We ran LAK on r²SCAN geometries on a Zn atom (bonded to 5 O; to 4 O without the defect; 2.76 Å from the defect) at an O vacancy (charge +2; the missing O was bonded to 1 In, 1 Ga and 1 Zn; nearest metals In at 1.8 Å, Zn at 2.1 Å, Ga at 2.5 Å, Zn at 2.8 Å and Zn at 3.1 Å) in amorphous InGaZnO4 of low density (5.24 g/cm³) (remark: such values missed their lab check; a learned potential made the glass; includes a lasting rearrangement of the glass) and found that its zinc-67 quadrupolar coupling C_Q is 21.6 MHz.